At the r2SCAN + SOC level, Na3AsS4 (space group P-42_1c) shows a valence spin splitting of 0.00 meV and a conduction spin splitting of 0.00 meV. According to r2SCAN + SOC, CsTlSnSe2 (space group C2/m) has a valence spin splitting of 0.00 meV, a valence spin splitting coefficient α of 0.00 eV Å, a conduction spin splitting of 0.00 meV and a conduction spin splitting coefficient α of 0.00 eV Å.